DFT results

BiBa4AsO8 (Cmmm), -1.5% uniaxial strain along [100] by HSE06 => volume 16.5 Å³ per atom